Calculated properties

crystal	space group	system	functional	remark	result
anatase TiO2 co-doped with 1 Bi on Ti and 1 F on O sites per 16 formula units	-	fully optimized lattice, most stable atomic arrangement found	DFT-PBEsol	the same calculation in r2SCAN+rVV10 missed its lab check; the rutile cell can't hold a distortion that may lower it; these methods wrongly put other TiO2 phases below rutile	total-energy difference (this phase minus rutile) -59.4 meV per formula unit
MgO	Fm-3m	Na on Mg's site next to a vacancy of Mg, charge -1, spin 1, about C2v symmetry, nucleus: Mg with 6 O at 2.02 to 2.16 Å, 2.02 Å from the atom with the most spin, mean of 2 alike	DFT-HSE06	-	²⁵Mg nuclear quadrupole coupling constant 3.00 MHz; η_EFG 0.60; integrated spin magnetization in the atom's Voronoi volume -0.005 electrons; atomic s spin population ρ_s (PAW sphere) -0.001 electrons; PAW-sphere p spin population of the atom -0.002 electrons; d-orbital spin population in the atom's PAW sphere -0.001 electrons
gallium monoarsenide	F-43m	interstitial H at the Ga-core 90° Lomer dislocation, Burgers vector 1/2⟨110⟩, line along ⟨110⟩, glide plane (001), core structure: 5/7 ring, one defect per 16.0 Å of line	HSE06 on r2SCAN geometries	not checked against measurements; the crystal between the cell's cores is strongly sheared	most stable charge state at the dislocation core with the Fermi level 47% of the way up the gap 1 e; lowest-formation-energy charge state in the bulk crystal, E_F − E_V = 47% of E_g 1 e; +1/-1 charge-state transition energy in the bulk crystal, away from the dislocation, referenced to the bulk valence band edge 0.92 eV
a Si vacancy near the interface of SiO2 on Si0.75Ge0.25(110) strained to Si	-	6.5 Å into the Si0.75Ge0.25 from interface 2, at a site bonded to 2 Ge + 2 Si	DFT-r2SCAN	one site in one model; a nearby site is lower; a lower state of another sort isn't counted; the defect moves or rebonds away from this site; the same calculation in HSE06 missed its lab check	effective correlation energy U for defect charge q = -2 0.18 eV; effective correlation energy U for defect charge q = -3 0.27 eV
MoHCp(CO)3 adsorbed on Mo(110) precovered with 11.4 O per nm²	-	simulation cell of 1.75 nm² in the surface plane	r2SCAN+rVV10//rev-vdW-DF2	the same calculation in rev-vdW-DF2 missed its lab check on clean surfaces; a bond is so stretched that an adsorbate may be little more than its pieces; it may split as it lands; the layer has a lower arrangement that the search missed	energy of adsorption (negative = exothermic) -3.38 eV
the reaction Ir(CH2CHCH2)(CO)3(g) + 9 H2O(g) → Ir(s) + 6 CO2(g) + 23/2 H2(g)	-	-	ωB97M-V with measured sublimation enthalpies	this method missed its lab check	ΔH_rxn(298 K) 2.12 eV
SiH3N(CH3)2 adsorbed on Si-terminated C54-TiSi2(111) precovered with 3.9 (Cp) per nm²	-	simulation cell of 1.82 nm² in the surface plane	rev-vdW-DF2	this method missed its lab check on clean surfaces; it may split as it lands; the layer has a lower arrangement that the search missed	energy of adsorption (negative = exothermic) -0.41 eV
clean (001) face of HfO2 in the monoclinic phase	-	O atom (bonded to H and O, and to Hf of the surface) of intact adsorbed H2O2, adsorption density 0.95 nm⁻²	HSE06 ΔSCF on r2SCAN+rVV10 geometries	not checked against measurements; the surface is metastable, as it has a lower form; at best metastable, as a reacted form is lower; a bond of the surface opens; less sure, as electrons probably drifted into a level that the hole pulls down	O 1s BE shift (ref. O bound to H and O in H2O2 gas) 0.38 eV
SiH3CH3* → SiH2CH3* + H* on Br-precovered, Si-terminated tetragonal WSi2(112) (6.4 Br/nm²)	-	simulation cell of 1.24 nm² in the surface plane	optB88-vdW//rev-vdW-DF2	the same calculation in rev-vdW-DF2 missed its lab check on clean surfaces' barriers; the layer has a lower arrangement that the search missed; the surface itself rearranges; it binds differently on the clean surface	transition-state destabilization relative to the clean surface, both energies referenced to the gas (positive = less stable) 0.63 eV
substitutional Ir at the Nb site 4.1 Å below the Si-terminated NbSi2(10-12) surface	-	-	BEEF-vdW on rescaled rev-vdW-DF2 geometries	the same calculation in rev-vdW-DF2 missed its lab check on pure metals	Ir_Nb defect formation energy with chemical potentials from solid Ir and solid Nb 0.99 eV
macedonite (lead(II) titanate)	-	Pd_Pb center, dopant-favourable growth limit, (Δμ_Pd, Δμ_Pb) = (0, -1.49) eV with respect to the elements	r2SCAN with HSE06 band edges + a polaron self-interaction correction	not checked against measurements	formation energy at the VBM for charge state +1 0.66 eV
4H-SiC(11-20):H surface	-	neutral O atom on C's site, periodic cell with a 1.07 nm² cross section	HSE06-D3(BJ)//r2SCAN+rVV10	includes a rearrangement of the surface; its k-points omit Γ, so the gap may be too wide	calculated gap of the thin slab with its surface states (with O in the fourth atomic layer) 2.39 eV; highest occupied level of the slab (with O in the fourth atomic layer, relative to vacuum) -4.33 eV; lowest unoccupied level of the slab (with O in the fourth atomic layer, relative to vacuum) -1.94 eV
intermediate of the gas-phase ligand exchange Zr(N(CH3)2)4 + BH3 → ZrH(N(CH3)2)3 + BH2N(CH3)2	-	spin multiplicity 1, containing both the breaking and the forming bonds	PBE0-D3(BJ)//ωB97X-D3(BJ)	not checked against measurements	H(298 K) − ΣH(free reactants, 298 K) -221.6 kJ mol⁻¹
the aqueous equilibrium [Mo(H2O)6]³⁺ + SO4²⁻ ⇌ [Mo(SO4)(H2O)5]⁺ + H2O	-	ligand, in any protonation state: sulfate	r2SCAN-D4/SMD//B3LYP-D4 with 12 explicit outer waters	the same calculation in ωB97M-V/SMD missed its lab check; the method's mean absolute error on like measurements is 2.9 log units	log stability constant (log₁₀ K) at 25 °C 10.5
columbium carbide	Fm-3m	Re_Nb center	optB86b-vdW on r2SCAN geometries	not checked against measurements	solution energy of Re relative to bulk Re and bulk Nb 2.69 eV
alpha-trisilicon tetranitride	-	C_Si center, 6c Wyckoff site, 4 N neighbors, mean distance 1.74 Å	DFT-HSE06	-	highest stable charge state 1 e; lower end of the stable charge-state range -2 e
amorphous SiO2 with 4.1 OH per nm²	-	band of the Si-O stretch of OH bonded to Si (mixed with the antisymmetric Si-O stretch of O bonded to two Si; the lower in wavenumber of 2 such; one mode per cell) at the reacting site after the step O-H* + O-Si(nPr)Cl2* → (O)2Si(nPr)Cl* + HCl (earlier: Si(nPr)Cl3 binds at O-H and loses Cl as HCl), 1.5 nm² cell	DFT-PBEsol	not checked against measurements; one small patch, and a learned potential made the glass; the product may have lower forms	IR band intensity per simulation cell (electric field along the surface normal) 67 km/mol
NbB2	P6/mmm	interstitial H, most stable site, H next to 1 B, H taken from H2 gas	r2SCAN+rVV10 on rescaled r2SCAN geometries	not checked against measurements; the real crystal is probably full of vacancies, unlike this ideal one	solution energy without ZPE correction 2.33 eV; dissolution energy with r2SCAN zero-point correction 2.43 eV
wurtzite zinc monoxide	P6_3mc	B_O center, q = +3, B relaxed off-site to a vacancy–interstitial-like geometry, no electron–phonon scattering, defect density 1e20 cm⁻³	PBEsol (partly with r2SCAN force constants) + T-matrix and Boltzmann transport	the same calculation in r2SCAN missed its lab check on dopants that give free carriers; from a small supercell, whose images affect the defect strongly; the force constants are rough	average phonon-defect scattering rate at 1.5 THz due to the mass difference only 0.0052 ns⁻¹; average phonon-defect scattering rate at 2 THz due to the mass difference only 0.016 ns⁻¹; average phonon-defect scattering rate at 3 THz due to the mass difference only 0.12 ns⁻¹; average phonon-defect scattering rate at 4 THz due to the mass difference only 0.11 ns⁻¹
a-InGaZnO (In:Ga:Zn = 5:1:3)	-	In atom (with a share of the trapped electrons; neighbours O at 2.18, 2.19, 2.28, 2.31 and 2.52 Å; nearest metal In at 2.91 Å; 1.89 Å from the defect) at an O vacancy with one H 2.5 Å away (charge -1; as H on metal; the missing O was bonded to 2 In, 1 Ga and 1 Zn; the metals nearest to the vacant site are In at 1.8 Å, In at 1.9 Å, In at 2.7 Å, In at 3.3 Å and Ga at 3.6 Å)	DFT-r2SCAN	such values missed their lab check, which had only other elements; a learned potential made the glass; it may ionize in a larger cell; metals trap two of the electrons, and in HSE06 such forms are almost never as stable as charge +1; the sign means little, as η is near 1	indium-115 quadrupolar coupling C_Q -232 MHz; quadrupolar asymmetry 0.95
amorphous HfO2 on amorphous SiO2	-	interstitial O (charge 0; 0.3 Å into the amorphous HfO2 from the interface; nearest its centre are O at 0.0 Å, O at 1.4 Å and Si at 1.7 Å) in a stack	PBEsol on HSE06 geometries	atoms' shifts narrowly missed their lab check; one small model of the interface; a lower structure may be missing	defect-induced initial-state Si 2p CLS of a single atom at 3.4 Å from the centre of the defect -0.06 eV; defect-induced initial-state O 1s CLS of a single atom at 3.5 Å from the centre of the defect -0.02 eV; defect-induced initial-state Hf 4f CLS of a single atom at 3.7 Å from the centre of the defect -0.24 eV
bare IrO2(110) surface	-	etch step SF6(g) → 3 F (each on 1 Ir) + SF3 (on 1 O) (SF6 breaking its S-F bond), lateral cell area of 1.20 nm²	r2SCAN+rVV10	a structure isn't fully relaxed	net Bader charge on the reacting S atom at the saddle point 3.64 e; net Bader charge on the reacting F atom at the saddle point -0.58 e
the reaction chd* → cyclo[CH2CHCHCHCHCH]* + H* on Rh(111) precovered with 9.9 F per nm²	-	1.01 nm² cell, chd: 1,3-cyclohexadiene	harmonic transition-state theory on r2SCAN+rVV10//rev-vdW-DF2	the same calculation in rev-vdW-DF2 missed its lab check on clean surfaces' barriers; any barrier to entering the layer is left out; the slab's lower magnetic state isn't used; may be too fast, as any rise to the separated fragments isn't counted	log10 γ (reaction probability per gas-phase collision with the surface, no blocking by the layer, 300 °C) 0.0
otherwise clean (001) surface of InAs in the β2(2×4) structure	-	reaction AsH2C(CH3)3(g) + Cl* → AsHC(CH3)3* + HCl(g) (exchange with a surface group; the molecule's H atom bonds to the surface group's Cl atom, and the rest of the molecule stays on the surface) at a surface In atom at the trench's edge, As-H at a neighbouring site, 2.96 nm² periodic surface cell	transition-state theory on rev-vdW-DF2//r2SCAN+rVV10	not checked against measurements; a lower path may exist; the products lie above the transition state; the saddle may be that of another motion	log10 k_ads→TS (k in s⁻¹) at 400 °C 5.0; log10 k_ads→TS (k in s⁻¹) at 550 °C 6.6; log10 k_ads→TS (k in s⁻¹) at 700 °C 7.7
(111)-oriented TiN with O on every N site of the next growth layer and H attached to one of every three such O atoms	-	C atom (in C4H12N, which has no bond to the surface; bonded to 2 H and 2 C; one of 2 alike) of reacted BuNH2 (turned into C4H12N (with H from the slab, with no bond to the surface)), adsorption density 1.08 nm⁻²	r2SCAN ΔSCF on r2SCAN+rVV10 geometries	not checked against measurements; an idealized termination; other products may be lower	initial-state part of the C 1s shift (relative to C bonded to 2 H and 2 C in gaseous BuNH2, a mean over 2 such atoms, after adding the adsorbate-free surface's work function) 0.99 eV
zinc-blende InP	F-43m	interstitial Ni, in the lowest form on its migration path	DFT-HSE06	the same calculation in r2SCAN missed its lab check	lowest eigenvalue of the elastic dipole tensor in charge state 0 (positive for lattice expansion) 0.2 eV; intermediate eigenvalue of the elastic dipole tensor in charge state 0 (positive for lattice expansion) 0.2 eV; maximum eigenvalue of the elastic dipole tensor P_ij for q = 0 (positive = expansive) 4.1 eV
amorphous In-Zn mixed oxide with a molar In-to-Zn ratio of 5:1	-	O atom (bonded to 3 In; 1.79 Å from the defect) at interstitial H (charge +1; as a hydroxyl; nearest metals Zn at 2.4 Å, In at 2.6 Å, In at 2.7 Å, In at 3.0 Å and In at 3.1 Å)	DFT-r2SCAN	such values missed their lab check; a learned potential made the glass	¹⁷O quadrupolar coupling constant C_Q 4.02 MHz; quadrupolar asymmetry 0.41
amorphous In-Zn oxide (In:Zn = 1:3)	-	In atom (bonded to 5 O; to 4 O without the defect; 2.82 Å from the defect) at two interstitial H from a split H2 (charge 0; as one H on metal and a hydroxyl; the metals nearest to either H are Zn at 1.6 Å, Zn at 1.7 Å, Zn at 2.5 Å, Zn at 2.5 Å and In at 2.7 Å)	HSE06 on r2SCAN geometries	such values missed their lab check, which had only other elements; a learned potential made the glass; includes a lasting rearrangement of the glass	indium-115 quadrupolar coupling C_Q -151 MHz
diamond cubic elemental silicon	-	Au_Si-C_Si pair, lowest-energy configuration for each charge state	DFT-HSE06	-	hydrostatic strain-induced shift in formation energy for charge state q = 0 at ΔV/V = -1.5% -208 meV; hydrostatic strain-induced shift in formation energy for charge state q = 0 at ΔV/V = +1.5% 198 meV; ΔE_f at -2% biaxial strain in the (001) plane, lowest-energy defect orientation, q = 0 -516 meV; ΔE_f at +2% biaxial strain in the (001) plane, lowest-energy defect orientation, q = 0 190 meV; ΔE_form (-1% strain, uniaxial stress ∥ [110], q = 0, most stable orientation) -196 meV; ΔE_form (+1% strain, uniaxial stress ∥ [110], q = 0, most stable orientation) 15 meV
moly disilicide	I4/mmm	vacancy-assisted cobalt migration, substitutional on the Si site, paired with V_Si	DFT-r2SCAN	this method missed its lab check; may not be converged with the cell's size; an upper bound	E_a for diffusion at constant c_v 0.72 eV
a-InGaZnO (In:Ga:Zn = 10:1:1)	-	O atom (bonded to 3 In and 1 Zn; 3.47 Å from the defect) at an O vacancy (charge 0; the missing O was bonded to 3 In and 1 Zn; nearest metals In at 2.1 Å, In at 2.1 Å, Zn at 2.6 Å, In at 2.9 Å and Zn at 3.7 Å)	DFT-r2SCAN	not checked against measurements; a learned potential made the glass; with the core hole its sign may differ	ΔE_B(O 1s, initial state) with respect to the pristine-film O average 0.47 eV; initial-state contribution to the O 1s binding energy shift, referenced to the same atom with no defect present -0.03 eV
gaseous NbH2(CH3O)Cp2	-	-	ωB97X-D3(BJ)	-	electric dipole moment 2.58 D